DFT results

r2SCAN gives Ti5Ag [Cmmm] a NN Ti–Ti separation of 2.77 Å and a shortest Ti–Ag bond length of 2.90 Å.
r2SCAN predicts that Ce4Mo4Al7C3 [P-1] has a shortest Mo–C bond length of 2.07 Å, a shortest Ce–C bond length of 2.54 Å, a NN Al–Al separation of 2.74 Å and a shortest Ce–Al bond length of 3.20 Å.